Relaxed structures from a DFT study of the reaction O-H* + InCl3 → O-InCl2* + HCl (first ligand exchange) on hydroxylated wurtzite ZnO(0001), with 5.6 bridging OH per nm²

They can include metastable forms, forms that only their symmetry keeps from distorting, and reference structures, such as a clean host or a free molecule. Many lattices were held, and may come from another functional. Learned potentials proposed many of the starting structures, and made any amorphous part.

A slab (3 Cl, 12 H, 1 In, 54 O and 48 Zn atoms), relaxed in r2SCAN+rVV10 with the first 54 atoms held:
118
Lattice="11.174 0 0 -5.587 9.677 0 0 0 27.5" pbc="T T F"
H 0.863 1.576 6
H 6.45 1.576 6
H 0.863 4.802 6
H 6.45 4.802 6
H 0.863 8.027 6
H 6.45 8.027 6
O 0.86 1.577 6.964
O 6.447 1.577 6.964
O 3.672 3.197 6.997
O 9.259 3.197 6.997
O 0.86 4.803 6.964
O 6.447 4.803 6.964
O -1.915 6.423 6.997
O 3.672 6.423 6.997
O 0.86 8.028 6.964
O 6.447 8.029 6.964
O -1.915 9.648 6.997
O 3.672 9.648 6.997
Zn 4.475 1.585 7.592
Zn 10.062 1.585 7.592
Zn 1.898 3.19 7.626
Zn 7.486 3.19 7.626
Zn -1.112 4.81 7.592
Zn 4.475 4.81 7.592
Zn -3.688 6.416 7.626
Zn 1.898 6.416 7.626
Zn -1.112 8.036 7.592
Zn 4.475 8.036 7.592
Zn -3.688 9.642 7.626
Zn 1.898 9.642 7.626
O 4.606 1.587 9.586
O 10.193 1.587 9.586
O 1.752 3.179 9.559
O 7.339 3.179 9.559
O -0.981 4.812 9.586
O 4.606 4.812 9.586
O 1.752 6.405 9.559
O 7.339 6.405 9.559
O -0.981 8.038 9.586
O 4.606 8.038 9.586
O -3.836 9.63 9.559
O 1.752 9.63 9.559
Zn 3.638 3.2 10.166
Zn 9.225 3.2 10.166
Zn -1.949 6.425 10.166
Zn 3.638 6.425 10.166
Zn -1.949 9.651 10.166
Zn 3.638 9.651 10.166
Zn 0.864 1.565 10.272
Zn 6.451 1.565 10.272
Zn 0.864 4.791 10.272
Zn 6.451 4.79 10.272
Zn 0.864 8.016 10.272
Zn 6.451 8.016 10.272
O 9.203 0.008 12.134
O 3.589 3.166 12.125
O 3.605 6.426 12.113
O -1.987 9.596 12.147
O 0.893 1.55 12.235
O 6.449 1.589 12.21
O 9.197 3.205 12.16
O 6.436 4.818 12.207
O -1.988 6.371 12.156
O 6.483 8.036 12.217
O 0.859 8.077 12.234
O 0.876 4.807 12.258
Zn 4.546 1.55 12.712
Zn 4.535 4.791 12.702
Zn 4.573 8.047 12.668
Zn 10.173 1.603 12.771
Zn -1.025 4.795 12.827
Zn -1.049 7.983 12.764
Zn 7.393 0.013 12.913
Zn 1.79 3.161 12.928
Zn 7.344 3.209 12.891
Zn 7.353 6.412 12.935
Zn 1.796 6.464 12.857
Zn -3.789 9.624 12.98
O 4.507 1.491 14.64
O 4.425 4.772 14.622
O 4.521 8.052 14.583
O 10.216 1.648 14.724
O -1.045 7.847 14.724
O 7.283 3.236 14.849
O -0.956 4.757 14.827
O 1.812 6.565 14.849
O 7.438 0.088 14.908
O 1.791 3.157 14.929
O 7.286 6.393 14.9
O -3.744 9.574 14.986
Zn 9.155 3.167 15.336
Zn 0.933 4.863 15.331
Zn 3.724 6.443 15.314
Zn 3.749 9.672 15.332
Zn 3.7 3.12 15.367
Zn 0.775 8.167 15.428
Zn -1.838 9.533 15.379
Zn -2.016 6.317 15.453
Zn 6.262 1.625 15.582
Zn 6.192 4.789 15.565
Zn 6.239 7.99 15.591
Zn 0.793 1.477 15.66
O 5.28 3.139 16.691
O 5.26 6.371 16.702
O -0.209 9.52 16.68
O 5.241 9.509 16.706
O 9.119 2.891 17.323
O -2.062 5.838 17.387
H 9.541 2.038 17.499
H 5.17 3.104 17.647
Cl 1.045 5.788 17.597
H 5.06 6.361 17.644
H -0.287 9.368 17.628
H 5.248 9.569 17.667
H -2.941 5.884 17.78
Cl 0.987 2.417 17.903
In -0.841 4.317 18.278
Cl -1.195 4.381 20.582

A slab (12 H, 54 O and 48 Zn atoms), relaxed in r2SCAN+rVV10 with the first 54 atoms held:
114
Lattice="11.174 0 0 -5.587 9.677 0 0 0 27.5" pbc="T T F"
H 0.863 1.576 6
H 6.45 1.576 6
H 0.863 4.802 6
H 6.45 4.802 6
H 0.863 8.027 6
H 6.45 8.027 6
O 0.86 1.577 6.964
O 6.447 1.577 6.964
O 3.672 3.197 6.997
O 9.259 3.197 6.997
O 0.86 4.803 6.964
O 6.447 4.803 6.964
O -1.915 6.423 6.997
O 3.672 6.423 6.997
O 0.86 8.028 6.964
O 6.447 8.029 6.964
O -1.915 9.648 6.997
O 3.672 9.648 6.997
Zn 4.475 1.585 7.592
Zn 10.062 1.585 7.592
Zn 1.898 3.19 7.626
Zn 7.486 3.19 7.626
Zn -1.112 4.81 7.592
Zn 4.475 4.81 7.592
Zn -3.688 6.416 7.626
Zn 1.898 6.416 7.626
Zn -1.112 8.036 7.592
Zn 4.475 8.036 7.592
Zn -3.688 9.642 7.626
Zn 1.898 9.642 7.626
O 4.606 1.587 9.586
O 10.193 1.587 9.586
O 1.752 3.179 9.559
O 7.339 3.179 9.559
O -0.981 4.812 9.586
O 4.606 4.812 9.586
O 1.752 6.405 9.559
O 7.339 6.405 9.559
O -0.981 8.038 9.586
O 4.606 8.038 9.586
O -3.836 9.63 9.559
O 1.752 9.63 9.559
Zn 3.638 3.2 10.166
Zn 9.225 3.2 10.166
Zn -1.949 6.425 10.166
Zn 3.638 6.425 10.166
Zn -1.949 9.651 10.166
Zn 3.638 9.651 10.166
Zn 0.864 1.565 10.272
Zn 6.451 1.565 10.272
Zn 0.864 4.791 10.272
Zn 6.451 4.79 10.272
Zn 0.864 8.016 10.272
Zn 6.451 8.016 10.272
O 3.629 3.191 12.128
O 9.216 3.205 12.133
O 3.603 6.377 12.125
O 3.607 9.656 12.145
O 0.875 1.538 12.195
O 6.496 1.601 12.228
O 0.87 4.751 12.203
O 6.402 4.796 12.231
O -1.972 6.496 12.201
O 6.407 8.006 12.196
O -1.969 9.625 12.159
O 0.888 8.047 12.266
Zn 4.573 1.588 12.71
Zn -1.022 4.828 12.688
Zn 4.512 8.003 12.746
Zn 10.169 1.582 12.763
Zn 7.4 0 12.945
Zn 1.813 3.128 12.883
Zn 7.401 3.239 12.898
Zn 4.508 4.793 12.886
Zn 1.796 6.367 12.87
Zn 7.302 6.412 12.875
Zn -0.974 8.099 12.855
Zn -3.832 9.599 12.885
O 4.654 1.509 14.637
O -1.033 4.932 14.648
O 10.208 1.617 14.696
O 4.423 7.974 14.666
O 1.821 3.047 14.819
O 4.401 4.752 14.831
O 1.693 6.244 14.805
O -3.856 9.459 14.817
O 7.503 3.341 14.879
O 7.324 6.4 14.861
O 7.412 0.089 14.979
Zn -1.977 6.534 15.002
O -0.905 8.124 14.985
Zn -1.778 3.25 15.345
Zn 0.796 4.612 15.341
Zn 3.567 0.07 15.367
Zn 6.436 1.763 15.377
Zn 3.776 9.669 15.361
Zn 3.69 3.014 15.536
Zn 1.047 7.985 15.494
Zn 6.234 4.818 15.616
Zn 3.584 6.437 15.617
Zn 6.204 7.975 15.56
Zn 0.861 1.475 15.699
O 5.565 3.072 16.734
O -0.214 3.387 16.707
O 5.335 9.644 16.742
O 2.831 1.426 16.75
O 5.455 6.409 16.772
O 2.335 7.486 16.946
H 2.711 8.135 17.548
H -0.305 3.614 17.637
H 2.968 1.359 17.7
H 5.569 2.988 17.692
H 5.4 6.447 17.731
H 5.252 9.646 17.7

A slab (2 Cl, 11 H, 1 In, 54 O and 48 Zn atoms), relaxed in r2SCAN+rVV10 with the first 54 atoms held:
116
Lattice="11.174 0 0 -5.587 9.677 0 0 0 27.5" pbc="T T F"
H 0.863 1.576 6
H 6.45 1.576 6
H 0.863 4.802 6
H 6.45 4.801 6
H 0.863 8.027 6
H 6.45 8.027 6
O 0.86 1.577 6.964
O 6.447 1.577 6.964
O 3.672 3.197 6.997
O 9.259 3.197 6.997
O 0.86 4.803 6.964
O 6.447 4.803 6.964
O -1.915 6.423 6.997
O 3.672 6.423 6.997
O 0.86 8.028 6.964
O 6.447 8.029 6.964
O -1.915 9.648 6.997
O 3.672 9.649 6.997
Zn 4.475 1.585 7.592
Zn 10.062 1.585 7.592
Zn 1.898 3.19 7.625
Zn 7.486 3.19 7.625
Zn -1.112 4.81 7.592
Zn 4.475 4.81 7.592
Zn -3.689 6.416 7.625
Zn 1.899 6.416 7.625
Zn -1.112 8.036 7.592
Zn 4.475 8.036 7.592
Zn -3.689 9.642 7.625
Zn 1.898 9.642 7.625
O 4.606 1.587 9.586
O 10.193 1.587 9.586
O 1.751 3.179 9.559
O 7.339 3.179 9.559
O -0.981 4.812 9.586
O 4.606 4.812 9.586
O 1.752 6.405 9.559
O 7.339 6.405 9.559
O -0.981 8.038 9.586
O 4.606 8.038 9.586
O -3.836 9.63 9.559
O 1.751 9.63 9.559
Zn 3.638 3.2 10.166
Zn 9.225 3.2 10.166
Zn -1.949 6.425 10.166
Zn 3.638 6.425 10.166
Zn -1.949 9.651 10.166
Zn 3.638 9.651 10.166
Zn 0.864 1.565 10.272
Zn 6.451 1.565 10.272
Zn 0.864 4.791 10.272
Zn 6.451 4.79 10.272
Zn 0.864 8.016 10.272
Zn 6.451 8.016 10.272
O 3.597 3.194 12.112
O 9.178 3.223 12.148
O 3.595 6.419 12.124
O -1.994 6.452 12.149
O -1.983 9.613 12.138
O 3.59 9.665 12.132
O 0.88 1.54 12.222
O 6.489 1.6 12.219
O 0.857 4.766 12.241
O 6.477 4.787 12.223
O 6.446 8.029 12.223
O 0.899 8.033 12.26
Zn 4.569 1.571 12.656
Zn 10.143 1.602 12.702
Zn -1.057 4.838 12.749
Zn 4.57 4.803 12.687
Zn 4.541 8.044 12.711
Zn -1.012 8.034 12.787
Zn 7.378 0.008 12.945
Zn 1.8 3.14 12.9
Zn 1.792 6.375 12.897
Zn 7.347 6.416 12.928
Zn 7.373 3.196 13.003
Zn -3.793 9.616 12.956
O 4.552 1.574 14.558
O 10.131 1.645 14.633
O 4.512 4.81 14.607
O 4.449 8.059 14.638
O -1.064 4.931 14.709
O -0.935 8.017 14.76
O 1.839 3.077 14.897
O 1.779 6.291 14.917
O 7.289 6.42 14.901
O -3.775 9.583 14.945
O 7.385 0.051 14.972
O 7.398 3.207 15.004
Zn 3.745 3.167 15.303
Zn 3.711 0.008 15.387
Zn 9.305 0.035 15.359
Zn -1.868 3.255 15.365
Zn 0.753 4.648 15.397
Zn 3.708 6.408 15.358
Zn -2.008 6.502 15.382
Zn 0.918 8.027 15.359
Zn 0.708 1.525 15.567
Zn 6.244 4.808 15.592
Zn 6.221 8.022 15.586
Zn 6.194 1.588 15.672
O 10.896 0.01 16.699
O 5.273 3.239 16.692
O -0.222 3.293 16.68
O 5.272 6.44 16.715
O 4.939 0.334 16.9
O -1.849 6.956 17.34
H 5.111 3.071 17.625
H -0.27 3.396 17.635
H 10.79 0.023 17.655
H 5.1 6.457 17.661
Cl 1.588 7.576 17.74
H -2.397 6.497 17.986
In -0.674 8.499 18.183
Cl -1.252 8.487 20.447

A slab (2 Cl, 11 H, 1 In, 54 O and 48 Zn atoms), relaxed in r2SCAN+rVV10 with the first 54 atoms held:
116
Lattice="11.174 0 0 -5.587 9.677 0 0 0 27.5" pbc="T T F"
H 0.863 1.576 6
H 6.45 1.576 6
H 0.863 4.802 6
H 6.45 4.801 6
H 0.863 8.027 6
H 6.45 8.027 6
O 0.86 1.577 6.964
O 6.447 1.577 6.964
O 3.672 3.197 6.997
O 9.259 3.197 6.997
O 0.86 4.803 6.964
O 6.447 4.803 6.964
O -1.915 6.423 6.997
O 3.672 6.423 6.997
O 0.86 8.028 6.964
O 6.447 8.029 6.964
O -1.915 9.648 6.997
O 3.672 9.649 6.997
Zn 4.475 1.585 7.592
Zn 10.062 1.585 7.592
Zn 1.898 3.19 7.625
Zn 7.486 3.19 7.625
Zn -1.112 4.81 7.592
Zn 4.475 4.81 7.592
Zn -3.689 6.416 7.625
Zn 1.899 6.416 7.625
Zn -1.112 8.036 7.592
Zn 4.475 8.036 7.592
Zn -3.689 9.642 7.625
Zn 1.898 9.642 7.625
O 4.606 1.587 9.586
O 10.193 1.587 9.586
O 1.751 3.179 9.559
O 7.339 3.179 9.559
O -0.981 4.812 9.586
O 4.606 4.812 9.586
O 1.752 6.405 9.559
O 7.339 6.405 9.559
O -0.981 8.038 9.586
O 4.606 8.038 9.586
O -3.836 9.63 9.559
O 1.751 9.63 9.559
Zn 3.638 3.2 10.166
Zn 9.225 3.2 10.166
Zn -1.949 6.425 10.166
Zn 3.638 6.425 10.166
Zn -1.949 9.651 10.166
Zn 3.638 9.651 10.166
Zn 0.864 1.565 10.272
Zn 6.451 1.565 10.272
Zn 0.864 4.791 10.272
Zn 6.451 4.79 10.272
Zn 0.864 8.016 10.272
Zn 6.451 8.016 10.272
O 3.595 3.17 12.13
O 9.192 3.223 12.149
O -2.015 6.404 12.128
O 3.579 6.415 12.136
O -1.989 9.623 12.134
O 3.611 9.66 12.128
O 0.897 1.557 12.228
O 6.478 1.602 12.228
O 6.443 4.775 12.218
O 0.895 8.042 12.242
O 6.454 8.05 12.218
O 0.875 4.794 12.251
Zn 4.565 1.559 12.705
Zn 10.16 1.6 12.698
Zn 4.539 4.795 12.708
Zn -1.033 8.006 12.695
Zn 4.55 8.03 12.709
Zn -1.031 4.831 12.77
Zn 7.394 0.001 12.911
Zn 1.792 3.167 12.936
Zn 7.322 6.41 12.885
Zn 7.383 3.205 12.974
Zn 1.777 6.412 12.955
Zn -3.789 9.629 12.98
O 4.57 1.496 14.635
O 10.162 1.632 14.628
O 4.468 4.77 14.637
O -1.02 7.912 14.625
O 4.493 8.03 14.637
O -1.037 4.913 14.734
O 7.218 6.393 14.843
O 7.441 0.065 14.922
O 1.833 3.133 14.937
O 7.425 3.229 14.979
O 1.754 6.424 14.984
O -3.738 9.604 14.974
Zn 9.348 0.009 15.326
Zn 3.736 3.11 15.33
Zn -2.081 6.44 15.314
Zn -1.835 3.234 15.368
Zn 3.699 6.409 15.362
Zn 0.778 8.142 15.401
Zn -1.816 9.552 15.38
Zn 0.767 4.73 15.534
Zn 0.726 1.543 15.592
Zn 6.303 1.594 15.586
Zn 6.223 4.788 15.568
Zn 6.259 8.017 15.594
O 5.317 3.101 16.697
O -0.225 3.241 16.702
O 5.278 6.383 16.731
O -0.256 9.392 16.744
O 5.326 9.652 16.696
O -2.346 7.118 17.212
H 5.195 3.026 17.649
H -0.284 3.39 17.652
H 5.084 6.365 17.674
H 5.216 9.665 17.652
H -2.997 6.669 17.762
Cl 0.891 6.27 18.001
In -0.75 8.08 18.189
Cl -1.335 8.59 20.388

A slab (2 Cl, 11 H, 1 In, 54 O and 48 Zn atoms), relaxed in r2SCAN+rVV10 with the first 54 atoms held:
116
Lattice="11.174 0 0 -5.587 9.677 0 0 0 27.5" pbc="T T F"
H 0.863 1.576 6
H 6.45 1.576 6
H 0.863 4.802 6
H 6.45 4.801 6
H 0.863 8.027 6
H 6.45 8.027 6
O 0.86 1.577 6.964
O 6.447 1.577 6.964
O 3.672 3.197 6.997
O 9.259 3.197 6.997
O 0.86 4.803 6.964
O 6.447 4.803 6.964
O -1.915 6.423 6.997
O 3.672 6.423 6.997
O 0.86 8.028 6.964
O 6.447 8.029 6.964
O -1.915 9.648 6.997
O 3.672 9.649 6.997
Zn 4.475 1.585 7.592
Zn 10.062 1.585 7.592
Zn 1.898 3.19 7.625
Zn 7.486 3.19 7.625
Zn -1.112 4.81 7.592
Zn 4.475 4.81 7.592
Zn -3.689 6.416 7.625
Zn 1.899 6.416 7.625
Zn -1.112 8.036 7.592
Zn 4.475 8.036 7.592
Zn -3.689 9.642 7.625
Zn 1.898 9.642 7.625
O 4.606 1.587 9.586
O 10.193 1.587 9.586
O 1.751 3.179 9.559
O 7.339 3.179 9.559
O -0.981 4.812 9.586
O 4.606 4.812 9.586
O 1.752 6.405 9.559
O 7.339 6.405 9.559
O -0.981 8.038 9.586
O 4.606 8.038 9.586
O -3.836 9.63 9.559
O 1.751 9.63 9.559
Zn 3.638 3.2 10.166
Zn 9.225 3.2 10.166
Zn -1.949 6.425 10.166
Zn 3.638 6.425 10.166
Zn -1.949 9.651 10.166
Zn 3.638 9.651 10.166
Zn 0.864 1.565 10.272
Zn 6.451 1.565 10.272
Zn 0.864 4.791 10.272
Zn 6.451 4.79 10.272
Zn 0.864 8.016 10.272
Zn 6.451 8.016 10.272
O 3.62 3.138 12.14
O 9.214 3.247 12.142
O -1.989 6.444 12.132
O -1.995 9.619 12.131
O 3.612 9.653 12.147
O 0.863 1.595 12.201
O 6.438 4.778 12.198
O 3.596 6.407 12.151
O 6.425 8.019 12.188
O 6.469 1.578 12.254
O 0.882 4.791 12.267
O 0.929 8.026 12.25
Zn 10.144 1.606 12.719
Zn 4.545 4.779 12.723
Zn -0.995 8.035 12.721
Zn 4.556 1.526 12.773
Zn -1.032 4.863 12.777
Zn 4.555 8.025 12.774
Zn 1.815 3.152 12.929
Zn 7.395 3.218 12.905
Zn 7.333 6.411 12.864
Zn -3.849 9.629 12.863
Zn 1.803 6.395 12.968
Zn 1.816 9.658 12.953
O 10.115 1.673 14.648
O 4.554 1.358 14.735
O 4.478 4.702 14.651
O -0.897 8.035 14.658
O 4.529 8.022 14.703
O -1.038 5.018 14.752
O 7.243 6.354 14.784
O -3.938 9.652 14.792
O 1.865 3.097 14.926
O 7.462 3.271 14.889
O 7.434 0.05 15.004
O 1.811 6.352 15.045
Zn -2.073 6.576 15.334
Zn -2.095 9.468 15.291
Zn 9.392 0.008 15.363
Zn 6.385 1.691 15.416
Zn 3.77 3.039 15.392
Zn -1.822 3.311 15.354
Zn 0.792 4.679 15.427
Zn 3.78 6.372 15.371
Zn 0.866 8.057 15.459
Zn 0.705 1.55 15.592
Zn 6.261 4.808 15.558
Zn 6.391 8 15.739
O 10.93 0.036 16.742
O 5.458 3.089 16.653
O -0.215 3.341 16.694
O 5.329 6.35 16.738
O -2.754 7.902 16.68
O 0.314 8.317 17.391
H 5.265 2.889 17.576
H 10.848 0.129 17.696
H -0.269 3.416 17.652
H 5.242 6.271 17.692
Cl 3.293 1.2 18.034
H 0.983 8.199 18.074
In -1.634 8.528 18.214
Cl -1.428 7.726 20.394

A slab (2 Cl, 11 H, 1 In, 54 O and 48 Zn atoms), relaxed in r2SCAN+rVV10 with the first 54 atoms held:
116
Lattice="11.174 0 0 -5.587 9.677 0 0 0 27.5" pbc="T T F"
H 0.863 1.576 6
H 6.45 1.576 6
H 0.863 4.802 6
H 6.45 4.802 6
H 0.863 8.027 6
H 6.45 8.027 6
O 0.86 1.577 6.964
O 6.447 1.577 6.964
O 3.672 3.197 6.997
O 9.259 3.197 6.997
O 0.86 4.803 6.964
O 6.447 4.803 6.964
O -1.915 6.423 6.997
O 3.672 6.423 6.997
O 0.86 8.028 6.964
O 6.447 8.029 6.964
O -1.915 9.648 6.997
O 3.672 9.648 6.997
Zn 4.475 1.585 7.592
Zn 10.062 1.585 7.592
Zn 1.898 3.19 7.626
Zn 7.486 3.19 7.626
Zn -1.112 4.81 7.592
Zn 4.475 4.81 7.592
Zn -3.688 6.416 7.626
Zn 1.898 6.416 7.626
Zn -1.112 8.036 7.592
Zn 4.475 8.036 7.592
Zn -3.688 9.642 7.626
Zn 1.898 9.642 7.626
O 4.606 1.587 9.586
O 10.193 1.587 9.586
O 1.752 3.179 9.559
O 7.339 3.179 9.559
O -0.981 4.812 9.586
O 4.606 4.812 9.586
O 1.752 6.405 9.559
O 7.339 6.405 9.559
O -0.981 8.038 9.586
O 4.606 8.038 9.586
O -3.836 9.63 9.559
O 1.752 9.63 9.559
Zn 3.638 3.2 10.166
Zn 9.225 3.2 10.166
Zn -1.949 6.425 10.166
Zn 3.638 6.425 10.166
Zn -1.949 9.651 10.166
Zn 3.638 9.651 10.166
Zn 0.864 1.565 10.272
Zn 6.451 1.565 10.272
Zn 0.864 4.791 10.272
Zn 6.451 4.79 10.272
Zn 0.864 8.016 10.272
Zn 6.451 8.016 10.272
O 3.602 3.16 12.142
O 9.195 3.219 12.116
O 3.581 6.405 12.138
O -2.004 6.468 12.124
O -1.967 9.602 12.144
O 3.587 9.669 12.145
O 0.87 1.565 12.222
O 6.477 1.606 12.246
O 0.903 4.767 12.228
O 6.452 4.811 12.214
O 6.414 8.004 12.204
O 0.887 8.024 12.274
Zn 4.559 1.548 12.718
Zn 10.137 1.611 12.722
Zn -1.03 4.848 12.668
Zn 4.552 4.792 12.714
Zn 4.524 8.031 12.722
Zn -1.021 8.005 12.838
Zn 1.797 3.151 12.946
Zn 7.404 3.243 12.924
Zn 1.783 6.377 12.95
Zn 7.361 6.421 12.934
Zn -3.815 9.598 12.852
Zn 1.783 9.666 12.941
O 4.501 4.747 14.645
O -1.022 4.972 14.562
O 4.565 1.463 14.671
O 10.12 1.695 14.661
O 4.409 8.049 14.656
O -0.966 8.023 14.816
O -3.852 9.543 14.808
O 7.461 3.325 14.911
O 7.302 6.451 14.884
O 7.376 0.084 14.998
O 1.821 3.058 14.973
O 1.774 6.306 14.982
Zn 9.319 0.057 15.347
Zn -1.989 9.587 15.33
Zn 6.369 1.759 15.4
Zn 3.742 3.109 15.37
Zn -1.808 3.36 15.399
Zn 3.698 6.375 15.372
Zn 0.736 1.458 15.468
Zn 0.708 4.679 15.477
Zn -1.993 6.413 15.486
Zn 0.886 8.029 15.462
Zn 6.272 4.857 15.589
Zn 6.212 8.005 15.567
O 10.937 0.038 16.665
O 5.376 3.101 16.669
O 5.27 6.405 16.701
O -0.406 3.659 16.817
H -0.808 4.38 17.348
O -1.727 6.097 17.346
O 0.893 7.996 17.443
H 10.914 0.149 17.621
H 5.281 2.954 17.617
Cl 3.498 0.088 17.685
H 5.194 6.4 17.66
H 1.397 8.681 17.895
In -0.966 7.579 18.378
Cl -0.595 7.899 20.656

A slab (2 Cl, 11 H, 1 In, 54 O and 48 Zn atoms), relaxed in r2SCAN+rVV10 with the first 54 atoms held:
116
Lattice="11.174 0 0 -5.587 9.677 0 0 0 27.5" pbc="T T F"
H 0.863 1.576 6
H 6.45 1.576 6
H 0.863 4.802 6
H 6.45 4.802 6
H 0.863 8.027 6
H 6.45 8.027 6
O 0.86 1.577 6.964
O 6.447 1.577 6.964
O 3.672 3.197 6.997
O 9.259 3.197 6.997
O 0.86 4.803 6.964
O 6.447 4.803 6.964
O -1.915 6.423 6.997
O 3.672 6.423 6.997
O 0.86 8.028 6.964
O 6.447 8.029 6.964
O -1.915 9.648 6.997
O 3.672 9.648 6.997
Zn 4.475 1.585 7.592
Zn 10.062 1.585 7.592
Zn 1.898 3.19 7.626
Zn 7.486 3.19 7.626
Zn -1.112 4.81 7.592
Zn 4.475 4.81 7.592
Zn -3.688 6.416 7.626
Zn 1.898 6.416 7.626
Zn -1.112 8.036 7.592
Zn 4.475 8.036 7.592
Zn -3.688 9.642 7.626
Zn 1.898 9.642 7.626
O 4.606 1.587 9.586
O 10.193 1.587 9.586
O 1.752 3.179 9.559
O 7.339 3.179 9.559
O -0.981 4.812 9.586
O 4.606 4.812 9.586
O 1.752 6.405 9.559
O 7.339 6.405 9.559
O -0.981 8.038 9.586
O 4.606 8.038 9.586
O -3.836 9.63 9.559
O 1.752 9.63 9.559
Zn 3.638 3.2 10.166
Zn 9.225 3.2 10.166
Zn -1.949 6.425 10.166
Zn 3.638 6.425 10.166
Zn -1.949 9.651 10.166
Zn 3.638 9.651 10.166
Zn 0.864 1.565 10.272
Zn 6.451 1.565 10.272
Zn 0.864 4.791 10.272
Zn 6.451 4.79 10.272
Zn 0.864 8.016 10.272
Zn 6.451 8.016 10.272
O 3.593 3.186 12.112
O 9.178 3.225 12.146
O 3.597 6.42 12.124
O -1.983 9.612 12.138
O 3.581 9.668 12.137
O 0.88 1.539 12.224
O 6.489 1.593 12.223
O 0.863 4.763 12.24
O 6.477 4.778 12.216
O -1.988 6.457 12.151
O 6.444 8.036 12.218
O 0.896 8.03 12.261
Zn 4.569 1.568 12.663
Zn 10.142 1.603 12.7
Zn -1.05 4.836 12.738
Zn 4.568 4.797 12.675
Zn 4.54 8.049 12.706
Zn -1.008 8.042 12.8
Zn 1.798 3.137 12.911
Zn 1.792 6.375 12.899
Zn 7.34 6.414 12.896
Zn 7.374 3.19 13.004
Zn -3.79 9.617 12.962
Zn 1.782 9.676 12.964
O 4.547 1.566 14.565
O 10.133 1.657 14.633
O 4.523 4.796 14.593
O 4.455 8.066 14.636
O -1.058 4.939 14.7
O -0.944 8.023 14.778
O 1.833 3.072 14.91
O 1.797 6.275 14.912
O 7.277 6.418 14.865
O 7.376 0.037 14.997
O 7.403 3.205 15.003
O -3.773 9.576 14.95
Zn 9.303 0.045 15.34
Zn 3.743 3.166 15.306
Zn 3.721 6.398 15.316
Zn -2.025 6.505 15.301
Zn 3.709 0.01 15.425
Zn -1.867 3.266 15.378
Zn 0.755 4.656 15.417
Zn 0.911 7.996 15.424
Zn 0.708 1.519 15.564
Zn 6.253 4.811 15.588
Zn 6.227 8.02 15.59
Zn 6.187 1.596 15.677
O 10.884 0.025 16.698
O -0.24 3.325 16.691
O 5.271 3.261 16.689
O 5.267 6.447 16.694
O 4.902 0.396 16.944
O 1.034 7.51 17.39
H 5.117 3.08 17.621
H -0.334 3.498 17.634
H 10.806 0.08 17.656
H 5.203 6.419 17.654
Cl -2.251 6.874 17.711
H 1.892 7.607 17.813
In -0.532 8.603 18.267
Cl -0.275 8.75 20.58
